At the PBE0-D3(BJ) level, gaseous Ti(NMe2)4(AsH3) shows a min. d(Ti-N) (central atom–ligand) of 1.889 angstrom, a max. Ti-N bond length (central atom to ligand) of 1.915 angstrom, a r(Ti-As) between the central atom and the ligand of 4.036 angstrom, an IAO partial charge of the central Ti atom of 1.32 e and a Bader charge of the central Ti atom of 2.12 e.
According to r²SCAN+rVV10, the reaction [CH3S]* + HfCp(NMe2)3 → NMe2* + [CH3S]Hf(C5H5)(NMe2)2 (HfCp(NMe2)3 = (cyclopentadienyl)tris(dimethylamido)hafnium) at a full inhibitor layer of methanethiol (bound by MeSH → CH3S* + ½ H2; 6.1 per nm²), less one molecule per cell, on Cu (111), bare (1.48 nm² supercell) has a Hf–S distance between the reacting atoms in the transition state of 2.62 angstrom, a Hf–N distance between the reacting atoms in the transition state of 3.69 angstrom and a N–Cu distance between the reacting atoms in the transition state of 1.95 angstrom.
According to HSE06 on r²SCAN+rVV10 geometries, tetragonal (P42/nmc) Hf0.5Zr0.5O2 (clamped to the polar phase's (001) plane at 0% biaxial strain, in its own lowest orientation, one quasi-random Hf16Zr16O64 cell) (remark: not checked against measurements) has a calculated VBM–CBM gap of 6.0 eV.
According to LAK on r²SCAN geometries, an In atom (neighbours O at 2.11, 2.14 and 2.19 Å; H at 1.91 Å; nearest metal Zn at 3.06 Å; 1.91 Å from the defect) with the most spin in its sphere at an O vacancy holding one H (charge 0; as H on metal; the missing O was bonded to 3 In; nearest metals In at 2.0 Å, In at 2.0 Å, In at 2.7 Å, In at 3.4 Å and In at 3.5 Å) in amorphous indium zinc oxide with an atomic In:Zn ratio of 2:1 (remark: not checked against measurements; a learned potential made the glass; it may ionize in a larger cell; the isotropic part lacks core polarization; this form is never the stable one in HSE06) has an isotropic hyperfine parameter a for In-115 of 2535 MHz, a principal hyperfine parameter Aii of ¹¹⁵In (smallest in magnitude) of 2443 MHz, a ¹¹⁵In hyperfine coupling tensor principal component (intermediate in magnitude) of 2447 MHz and a largest-magnitude principal value of the ¹¹⁵In hyperfine tensor of 2716 MHz.
According to harmonic transition-state theory on RPBE//rev-vdW-DF2, RuHCl(CO)3(ads) → RuCl(CO)3(ads) + H(ads) on Al-terminated RuAl(100) (remark: the barrier may be too low, as DFT didn't follow the whole path) has a log10(k1/s⁻¹), forward step, T = 200 °C of 6.6, a log10(k1/s⁻¹), forward step, T = 300 °C of 7.7, a log10(k1/s⁻¹), forward step, T = 400 °C of 8.5 and a log10 of the reverse reaction rate per site in s⁻¹ at unit coverages and 300 °C of 9.2.
At the CCSD(T)//ωB97X-D3(BJ) level, dissociative electron ionisation of an isolated SnF2Br molecule giving neutral SnFBr, F⁺ and 2 outgoing electrons (remark: not checked against measurements) shows a thermochemical onset at 0 K of 20.14 eV.
At the r²SCAN+rVV10 level, the CH2 adsorption complex on fully NH-terminated TiN(111), the NH sitting in the following N layer positions (coverage 1.08 per nm², reacted: CH3 (with H from the surface, on N)) (remark: not checked against measurements; an idealized termination; other products may be lower) shows an E_ads for reactive adsorption from the gas phase (negative if exothermic) of -4.19 eV.
According to PBEsol on HSE06 geometries, the complex formed by a Si vacancy and a C-on-Si antisite (VSi–CSi) in 4H-silicon carbide (P6_3mc) (4H polytype, charge -2, spin 1, on the hexagonal site of Si and the quasi-cubic site of Si, about C1 symmetry, nucleus: C with 1 C at 1.57 Å and 2 Si at 1.89 Å, with the most spin) has a ¹³C Fermi contact term a of 44.4 MHz, a dipolar part of the ¹³C hyperfine interaction, (A∥ − A_iso)/2 of 28.2 MHz and a Voronoi spin population of the atom of 0.628 electrons.
At the rev-vdW-DF2 level, atomic C adsorbed on Rh(211) precovered with 7.5 O per nm² (1.07 nm² cell) (remark: the layer rearranges into a higher form than its reference, and a lower one may exist) shows a nearest surface Rh distance from adsorbate C of 1.94 angstrom.
At the B2GP-PLYP-D3(BJ)//ωB97X-D3(BJ) level, gaseous B(NH3) (name: ammineboron) (remark: not checked against measurements) shows an anion vertical detachment energy (anion consists of loosely bound fragments) of 1.84 eV.
At the r²SCAN+rVV10 level, tetragonal P42/nmc HfO2 with Gd substituting 12.5% of the cation sites and charge-compensating vacancies on 3.12% of the O sites (epitaxially strained to the (001) plane of the polar phase at 0% biaxial strain, in its own lowest-energy orientation, single Hf28Gd4O62 SQS) (remark: this method missed its lab check; the tetragonal cell is distorted, and is tetragonal only on average) shows a mean static relative permittivity at constant strain of 27.7, a static relative permittivity perpendicular to the film plane, strain held fixed, 4-fold axis lying in the plane of 31.6, a lowest principal static κ at fixed strain of 20.0, an intermediate principal clamped static permittivity ε^S of 29.7 and a highest principal static relative permittivity at constant strain of 33.4.
According to HSE06, orthorhombic Pca2_1 Hf0.5Zr0.5O2 with Y and Gd on 3.12% and 3.12% of the cation sites and compensating V_O on 1.56% of the O sites (fully relaxed, single Hf15Zr15YGdO63 SQS) has a mean static relative permittivity at constant strain of 22.8, an ε11^S (static, a = long axis) of 19.7, a static dielectric tensor component ε22 at constant strain of 24.0 and a κ along the polar axis c (static, fixed strain) of 24.7.
At the r²SCAN+rVV10//rev-vdW-DF2 level, AlF adlayer on the Mo(110) surface (surface cell area 1.12 nm²) (remark: not checked against measurements) shows a coverage-averaged adsorption energy at 0.9/nm², per adsorbate, negative when stable of -3.03 eV, a coverage-averaged adsorption energy at 7.1/nm², per adsorbate, negative when stable of -3.57 eV, a coverage-averaged adsorption energy at 10.7/nm², per adsorbate, negative when stable of -3.59 eV and a coverage-averaged adsorption energy at 14.3/nm², per adsorbate, negative when stable of -3.39 eV.
At the HSE06 level, a Ge dopant on a Zn site (GeZn) in cubic zinc sulphide (ground-state structure at each charge state q) (remark: not checked against measurements) shows an ε(2+/+) − Ev of 1.65 eV, a rate of change with pressure of ET − EV for the (+2/+1) level of -1 meV/GPa and a pressure coefficient of the (+2/+1) transition level relative to the conduction band, as depth below the CBM of 64 meV/GPa.
At the HSE06 level, a Br dopant on an O site (BrO) in beta-gallium(III) oxide (C2/m) (at the 4i position with 3 Ga nearest neighbours at 1.91 Å on average) (remark: a further charge may be stable; this method missed its lab check) shows a lowest thermodynamically stable charge state of 0.00 e.
At the rev-vdW-DF2 level, MoF6 adsorbed on the Si-terminated Mo5Si3(110) surface (remark: this method missed its lab check) shows a ΔE_ads (negative for stable adsorption) of -1.53 eV and a formation energy referenced to solid Mo and gas-phase HF and H2 of -2.97 eV.
According to r²SCAN+rVV10, a surface Al atom (bonded to 5 O, and to O of the adsorbate; 2.0 Å below the adsorbate-free surface's top heavy atom) beside intact adsorbed MeOH on amorphous Al2O3 with 7.2 OH groups/nm² (adsorbed at an areal density of 0.90/nm²) (remark: one small patch, and a learned potential made the glass; the surface is metastable, as it has a lower form) has a shortest Al-O bond distance of 1.83 angstrom, a longest Al-O bond distance of 2.05 angstrom and a length of the Al-O bond to the adsorbed species of 1.98 angstrom.
According to r2SCAN, S on Os's site at the I2 stacking fault on (0001) in Os (P63/mmc) (remark: not checked against measurements; the reference site may not be converged; a lower structure may be missing) has a ΔE_seg (site adjacent to the fault plane, nearest position, negative = segregation favored) of -0.615 eV.
According to scalar-relativistic Hartree-Fock, an isolated pair of neutral In and Au atoms (lowest electronic state found, relative to the separate atoms) (remark: not checked against measurements) has an E_int at R = 0.4 Å of 8476.5 eV, an E_int at R = 0.45 Å of 5908.9 eV, an E_int at R = 0.5 Å of 4258.2 eV, an E_int at R = 0.6 Å of 2373.9 eV, an E_int at R = 0.7 Å of 1371.5 eV and an E_int at R = 0.8 Å of 813.8 eV.
According to r²SCAN+rVV10, 180° domain wall on (100) in ferroelectric orthorhombic Pca2_1 HfO2 with Al substituted for Hf at the wall (same tetragonal distortion in both domains, no polar-layer offset, q = -1, defect at nonpolar parent coordinates (0.5, 0, 0.5), 51 Å² of DW per defect) has a min. Al bond length (most stable DW site) of 1.83 angstrom, an Al Bader charge at the energetically favoured wall site of 2.59 e, a shortest bond length of Al in the energetically favoured domain of 1.89 angstrom and a Bader charge of Al in its preferred domain of 2.59 e.
At the r²SCAN + one-dimensional multiphonon theory with HSE06 coupling level, the complex formed by a N vacancy and a Si-on-N antisite (VN–SiN) in beta-silicon nitride (P6_3/m) (first N site 3-coordinate by Si, mean 1.73 Å, second N site 3-coordinate by Si, mean 1.74 Å, spin-only moments 1 μB (charge +1) and 0 μB (charge 0), charge 0 in a higher-lying local minimum) (remark: from an extrapolated curve; such values missed their lab check badly, and real capture can be far faster) shows a σp(T = 300 K) for direct multiphonon capture of a hole at a defect of charge 0 of 8.3e-16 cm².
At the RPBE//rev-vdW-DF2 level, *SiH3N(CH3)2 → *N(CH3)2 + *SiH3 on the Si-terminated (110) facet of Mo3Si (remark: not checked against measurements) shows a ΔE of reaction with adsorbates at infinite separation of 0.46 eV.
According to HSE06 on r²SCAN geometries, an O atom (bonded to 1 In and 2 Ga; 3.65 Å from the defect) at interstitial H (charge +1; as a hydroxyl; nearest metals Ga at 2.5 Å, In at 2.7 Å, Ga at 2.8 Å, In at 3.1 Å and Ga at 3.2 Å) in In-Ga-Zn oxide (amorphous, 1:4:1 metal atomic ratio) (remark: such values missed their lab check; a learned potential made the glass) has a C_Q(¹⁷O) of 2.71 MHz.
At the HSE06 level, a Na dopant on a Cu site (NaCu) in cuprite copper(I) oxide (using elemental reference phases for the atomic chemical potentials) (remark: not checked against measurements) shows a defect formation energy with EF halfway between the VBM and CBM of -1.02 eV, a most stable charge state with the Fermi level at midgap of 0.00 e and an E_form at the VBM (q = 0) of -1.02 eV.